bare Cu(111), surface Cu atom (bonded to 9 Cu, and to Ge of the adsorbate; level with the adsorbate-free surface's top heavy atom; one of 2 alike) beside reacted GeI4 (split into GeI (on Cu) and 3 × I (on Cu)), coverage 1.14 per nm²; r²SCAN on r²SCAN+rVV10 geometries (remark: other products may be lower); ground-state q$_{Bader}$(Cu): -0.07 e; Bader charge on Cu in the core-hole state, including the charge of the hole: 0.42 e; difference between the highest and lowest initial-state Cu 2p3/2 shifts of like atoms: 0.09 eV